Calculated properties

## amorphous In-Ga-Zn oxide (In:Ga:Zn = 1:2:1), Zn atom (bonded to 5 O at 1.86 to 2.31 Å), defect-free, quenched sample 1
LAK on r2SCAN geometries results
remark: such values missed their lab check; a learned potential made the glass
⁶⁷Zn quadrupole coupling C_Q (eQV_zz/h): -27.5 MHz

## AlBrCl₃* -> AlCl₃* + Br* on γ-TiAl(110) with Al termination
harmonic transition-state theory on r2SCAN+rVV10//rev-vdW-DF2 results
remark: the same calculation in rev-vdW-DF2 missed its lab check on barriers; the slab's lower magnetic state isn't used
200 °C forward rate constant, log10(k/s⁻¹): 2.9
300 °C forward rate constant, log10(k/s⁻¹): 4.6
400 °C forward rate constant, log10(k/s⁻¹): 5.8
common logarithm of the rate constant of the back reaction in s⁻¹ per site, at 300 °C and unit coverages: 1.1

## gas-phase reaction AsMe3 → AsMe2 + Me
a collision-limit estimate on r2SCAN-D4//PBE0-D3(BJ) results
remark: not checked against measurements
upper-limit estimate of log10(k_∞ / s⁻¹) at T = 200 °C: -8.8
upper-limit estimate of log10(k_∞ / s⁻¹) at T = 300 °C: -4.0
upper-limit estimate of log10(k_∞ / s⁻¹) at T = 400 °C: -0.6

## bulk crystalline MgCl₂ in R-3m, etch reaction MgCl2(s) + H2O(g) → MgCl(OH)(g) + HCl(g)
rev-vdW-DF2//r2SCAN+rVV10 results
remark: only r2SCAN+rVV10 has a lab check's verdict
ΔE_overall per atom removed: 3.21 eV

## H-terminated Si(100)-(2×1) (one H per dimer atom), ordered monolayer of the alkene C12H7F17 (Si-H* + R-CH=CH2 → Si-CH2CH2R*, R = 1H,1H,2H,2H-perfluorodecyl), 2.26 molecules/nm², 2 per cell
r2SCAN+rVV10 on rev-vdW-DF2 geometries results
remark: not checked against measurements
energy change per molecule on reaction of the gas with the uncoated surface (negative if energy is released): -2.29 eV

## substitutional defect Si_Hf in an unsupported 1T-HfS₂ sheet one monolayer thick
HSE results
remark: such values missed their lab check
(0/-1) level relative to the valence band maximum: 1.98 eV
(0/-1) level's depth below the conduction band minimum: 0.20 eV
ε(0/-1) vs. vacuum: -5.08 eV
(-1/-2) level relative to the valence band maximum: 2.40 eV
(-1/-2) level's depth below the conduction band minimum: -0.22 eV
ε(-1/-2) vs. vacuum: -4.65 eV

## clean Cu₂O(111) surface, ordered monolayer of the phosphonic acid C12H11O3P (R-PO(OH)2 → RPO3H* + H*, R = biphenyl-4-yl, H* on a surface anion), 4.84 molecules/nm², 3 per cell
rev-vdW-DF2 results
remark: this kind of calculation missed its lab check; such changes were mostly too negative; a non-stoichiometric surface may be more stable; not every molecule is bonded to the surface; protons moved, so the layer isn't quite the equation's product; includes a rearrangement of the surface
work function change upon coating (vacuum level shift, no band bending): -1.49 eV

## gaseous MnBr2⁺, quintet, cation of: manganese dibromide
ωB97M-V//ωB97X-D3(BJ) results
remark: spin-contaminated
relative electronic energy of the septet state (quintet = 0): 0.20 eV

## cubic boron monoarsenide, substitutional In on the B site, charge q = 0, n_def = 1×10²⁰ cm⁻³
PBEsol (partly with r2SCAN force constants) + T-matrix and Boltzmann transport results
remark: the same calculation in r2SCAN missed its lab check; from a small supercell, whose images affect the defect strongly
phonon thermal conductivity k_ph at 300 K for a Casimir length of 20 nm: 17.6 W/m-K
phonon thermal conductivity k_ph at 300 K for a Casimir length of 100 nm: 44.3 W/m-K
phonon thermal conductivity k_ph at 300 K for a Casimir length of 1000 nm: 80.0 W/m-K

## the reaction SiF4* → SiF3* + F* on Si-terminated tetragonal MoSi2(112) precovered with 7.3 Si per nm², 1.24 nm² cell
optB88-vdW//rev-vdW-DF2 results
remark: not checked against measurements; the surface itself rearranges; the layer rearranges into a lower form than its reference; the search may have missed a lower arrangement of the layer
reaction energy for separately adsorbed reactants and products: -0.56 eV

## elementary step NHN* → N₂* + H* at the N/Ti-terminated (100) surface of TiN
harmonic transition-state theory on r2SCAN+rVV10//rev-vdW-DF2 results
remark: the same calculation in rev-vdW-DF2 missed its lab check on barriers; the saddle is mainly another motion than the bond's breaking
200 °C forward rate constant, log10(k/s⁻¹): 7.0
300 °C forward rate constant, log10(k/s⁻¹): 8.1
400 °C forward rate constant, log10(k/s⁻¹): 9.0
common logarithm of the rate constant of the back reaction in s⁻¹ per site, at 300 °C and unit coverages: 1.3

## gaseous HfBr2, name: hafnium dibromide
ωB97M-V without VV10//ωB97X-D3(BJ) results
remark: not checked against measurements; spin-contaminated
rotationally averaged electronic polarisability in the static limit: 14.6 Å³

## aqueous cleavage of the Ge-O bond of Ge(GeH3)3-OH (a cluster model of germanium) by HF2⁻, with 3 extra explicit water molecules and 1 M etchant, via an associative route
ωB97M-V/C-PCM//B3LYP-D4 results
remark: this method missed its lab check; the change with temperature is unreliable
lg(k/s⁻¹) per bond from Eyring theory at 80 °C and c(etchant) = 1 mol/L: 2.4

## 2H-WS2 in P63/mmc, Na on W's site
DD-RSH-CAM results
(0/-1) level relative to the valence band maximum: 0.23 eV
(0/-1) level's depth below the conduction band minimum: 1.39 eV
(-1/-2) level relative to the valence band maximum: 1.00 eV
(-1/-2) level's depth below the conduction band minimum: 0.62 eV

## non-crystalline In-Zn oxide of metal composition In:Zn = 1:3, Zn atom (neighbours O at 1.93, 1.98 and 2.00 Å; H at 1.69 Å; nearest metal Zn at 2.79 Å; 1.69 Å from the defect) at an O vacancy holding two H (charge +2; as one H on metal and a hydroxyl; the missing O was bonded to 1 In and 3 Zn; nearest metals Zn at 1.9 Å, Zn at 1.9 Å, In at 2.4 Å, Zn at 2.5 Å and Zn at 3.0 Å)
r2SCAN ΔSCF results
remark: not checked against measurements; a learned potential made the glass; without the cell's charged background, about 0.2 eV higher per unit of positive charge
Zn 2p XPS binding energy shift vs. the mean over Zn atoms in the defect-free film: 0.91 eV

## gas-phase reaction MoI3 + SiH4 → MoHI2 + SiH3I
ωB97M-V//PBE0-D3(BJ) results
remark: not checked against measurements
reaction enthalpy ΔH_r at T = 298 K: 82.9 kJ mol⁻¹
Gibbs energy change on reaction at 298 K and 1 bar: 71 kJ mol⁻¹
Gibbs energy change on reaction at 500 K and 1 bar: 61 kJ mol⁻¹
Gibbs energy change on reaction at 700 K and 1 bar: 50 kJ mol⁻¹

## gas-phase dissociation AlMe(iBu)⁺ → AlMe⁺ + iBu
ωB97M-V//ωB97X-D3(BJ) results
remark: not checked against measurements
E_diss at 0 K: 3.70 eV

## bare Mo(110), surface Mo atom (bonded to 10 Mo, and to Cl of the adsorbate; level with the adsorbate-free surface's top heavy atom; one of 2 alike) beside the adsorbed product of the step HfCl4 → HfCl3* + Cl*, coverage 0.89 per nm²
RPBE ΔSCF on r2SCAN+rVV10 geometries results
remark: its lab check passed, but had no case like this; the product may have lower forms
Mo 3d5/2 core-electron binding energy (CEBE) from E_F on a scale anchored to one measured line: 227.71 eV
Mo 3d5/2 BE shift from the substrate signal: -0.19 eV

## monoclinic gallium sesquioxide, native O interstitial, minimum-energy configuration at every charge state
HSE results
remark: it may have changed its form; not checked against measurements
formation enthalpy change of the defect in charge state -2 with -2% equibiaxial strain in the (001) plane, Fermi energy at the valence-band edge: 142 meV
formation enthalpy change of the defect in charge state -2 with +2% equibiaxial strain in the (001) plane, Fermi energy at the valence-band edge: -577 meV

## bare Ge(100) p(2×2) surface with tilted dimers, In atom (in C2H6In; bonded to 2 C, and to Ge of the surface) of reacted InMe3 (split into C2H6In (on Ge) and CH3 (on Ge)), surface coverage 0.78 nm⁻²
HSE06 ΔSCF on r2SCAN+rVV10 geometries results
remark: not checked against measurements; other products may be lower
XPS chemical shift of In 3d5/2 referenced to In bound to 3 C in gaseous In(CH3)3: -1.24 eV

## amorphous Si₃N₄ with 4.3×10¹⁴ cm⁻² NH₂ and 4.3×10¹⁴ cm⁻² NH, reaction [C2F3O2]* + HfCp(NMe2)3 → NMe2* + [C2F3O2]Hf(C5H5)(NMe2)2 (HfCp(NMe2)3 = (cyclopentadienyl)tris(dimethylamido)hafnium) at a full inhibitor layer of CF3COOH (bound by CF3COOH + NH2* → C2O2F3* + NH3; 3.4 per nm²), 1.16 nm² supercell, gas pressure 10 Pa
transition-state theory on optB88-vdW//r2SCAN+rVV10 results
remark: not checked against measurements; a higher saddle may lie on the way; its edge-sharing tetrahedra may be unusually reactive; one patch of a glass that a learned potential made; the slab has a lower form; with estimated vibrations
base-10 logarithm of the per-site net rate in s⁻¹ at 150 °C, assuming no competing reactions: -28.0
base-10 logarithm of the per-site net rate in s⁻¹ at 250 °C, assuming no competing reactions: -23.5
base-10 logarithm of the per-site net rate in s⁻¹ at 350 °C, assuming no competing reactions: -20.4

## Si0.5Ge0.5(100)-(2×1), with one Cl on each dimer atom, after replacing 1.6 Cl per nm² by F, reaction Cl(surface) + 1/2 F2(g) → F(surface) + 1/2 Cl2(g), 1.23 nm² cell
r2SCAN+rVV10 results
remark: this method missed its lab check on metals; one random arrangement of the alloy
average ΔE of reaction over the coverage range from zero to the present coverage: -2.02 eV

## gaseous GeHMeCl, name: chlorohydrido(methyl)germanium
binary-encounter-Bethe (BEB) theory on Hartree-Fock orbitals with an ωB97M-V threshold results
remark: not checked against measurements
maximum total EI cross section: 9.96 Å²
electron energy at the peak of the ionisation cross section: 66 eV

## vacuum-separated ZrO₂ (101) slab containing 3 cation planes and constructed from the non-centrosymmetric orthorhombic structure (space group Pca2_1), bulk polarization along c, pristine surfaces, named by the polarization of the unrelaxed slab
r2SCAN+rVV10 results
remark: not checked against measurements; the film left that phase as it relaxed, and what it became depends on the search
average Bader charge on the cations of cation plane 1, counting from the surface with positive polarization charge: 2.59 e
average Bader charge on the cations of cation plane 2, counting from the surface with positive polarization charge: 2.64 e
average Bader charge on the cations of cation plane 3, counting from the surface with positive polarization charge: 2.59 e

## Ag solute diffusion along the fcc-Au Σ7 (321)/[1̄11] symmetric tilt GB
GGA-PBEsol results
remark: the same calculation in r2SCAN missed its lab check
Q = E_f + E_m along [1̄11] (E_f = 0 if no defect must form): 0.93 eV
Q = E_f + E_m along [14̄5] (E_f = 0 if no defect must form): 1.01 eV

## Cl loss from cyclic CH(SiCl₃)CHCHCHCH* to cyclic CH(SiCl₂)CHCHCHCH* and adsorbed Cl on Si-terminated CoSi₂(111)
optB88-vdW//rev-vdW-DF2 results
remark: not checked against measurements
reaction energy for separately adsorbed reactants and products: -0.50 eV

## gas-phase reaction [ZnHMe]2 → 2 ZnHMe
ωB97M-V//PBE0-D3(BJ) results
remark: not checked against measurements
enthalpy of dissociation at 298 K: 32.2 kJ mol⁻¹
Gibbs energy change on reaction at 298 K and 1 bar: -5 kJ mol⁻¹
Gibbs energy change on reaction at 500 K and 1 bar: -35 kJ mol⁻¹
Gibbs energy change on reaction at 700 K and 1 bar: -65 kJ mol⁻¹

## gaseous AlH2Cl, name: chlorodihydridoaluminium
binary-encounter-Bethe (BEB) theory on Hartree-Fock orbitals with an ωB97M-V threshold results
remark: not checked against measurements
σ_ion (total, electron impact, 12 eV): 0.114 Å²
σ_ion (total, electron impact, 15 eV): 1.02 Å²
σ_ion (total, electron impact, 20 eV): 2.96 Å²
σ_ion (total, electron impact, 30 eV): 5.30 Å²
σ_ion (total, electron impact, 50 eV): 6.85 Å²
σ_ion (total, electron impact, 70 eV): 6.95 Å²

## the reaction CH3NC(CH3)NCH2* → CH3NC(CH3)NCH* + H* on Al/Co-terminated CoAl(110)
harmonic transition-state theory on RPBE//rev-vdW-DF2 results
200 °C forward rate constant, log10(k/s⁻¹): 13.0
300 °C forward rate constant, log10(k/s⁻¹): 13.1
400 °C forward rate constant, log10(k/s⁻¹): 13.1
common logarithm of the rate constant of the back reaction in s⁻¹ per site, at 300 °C and unit coverages: 4.4
log10 of the reaction probability per incident gas molecule at 300 °C: 0.0

## fragmentation of gas-phase InCl₂(NH₂)⁺ to NH₂⁺ and neutral InCl₂
ωB97M-V//ωB97X-D3(BJ) results
remark: not checked against measurements
E_diss at 0 K: 4.68 eV

## interstitial F at the (101) twin boundary in MnP-type NiSi, most stable interstitial site, one solute atom per 1.01 nm²
r²SCAN results
remark: not checked against measurements
E_seg relative to a bulk NiSi interstitial site (negative = bound): -1.92 eV

## antipolar o-HfO₂ (Pbca) with Si substituted at 6.25% of the cation sites, coherent with the (111) plane of the polar phase at +3% biaxial strain, in its own most stable orientation, one SQS supercell (Hf₃₀Si₂O₆₄)
r2SCAN+rVV10 results
cell volume divided by the number of cation sites: 33.79 Å³
mean in-plane stress (tensile positive): 11.0 GPa